Computed values

Calculations on the Σ3 (22-1)/(001)[1-10] asymmetric tilt grain boundary in fcc Cu (pulled along its normal at 0 K with the lateral lattice held, 42-site bicrystal 2.5 Å across at its narrowest with boundaries 13 Å apart, 450 eV cutoff, strain counted from the clean bicrystal's length, tension positive) with r²SCAN yield a normal stress (at 0% strain) of -0.6 GPa, a normal stress (at 3% strain) of 3.6 GPa, a normal stress (at 6% strain) of 8.4 GPa, a normal stress (at 9% strain) of 12.5 GPa, a normal stress (at 12% strain) of 15.9 GPa and a normal stress (at 15% strain) of 18.8 GPa.